Computed values

Q: What does r2SCAN on HSE06 geometries give for a S–O defect pair (S_N–O_N) in AlN (charge +1, spin 1/2, about C1 symmetry, nucleus: Al with 3 N at 1.88 to 1.91 Å and 1 O at 2.04 Å, 2.69 Å from the atom with the most spin) (remark: this charge is never the stable one)?
A: The ²⁷Al nuclear quadrupole coupling constant (NQCC) is 11.7 MHz and the atomic spin population (Voronoi partitioning) is 0.168 electrons.

Task: estimate the hybrid DFT (HSE06) result for S substituting for O in alpha-Al2O3 (charge +1, spin 1/2, about C2 symmetry, nucleus: Al with 6 O at 1.84 to 2.06 Å, 4.74 Å from the atom with the most spin, mean of 2 alike) (remark: this charge is never the stable one).
Answer: ²⁷Al nuclear quadrupole coupling constant (NQCC) 3.56 MHz, asymmetry of the EFG tensor 0.29, atomic spin population (Voronoi partitioning) 0.004 electrons, l = 1 component of the spin population in the atom's PAW sphere 0.002 electrons and Nd↑ − Nd↓ in the atom's PAW sphere 0.001 electrons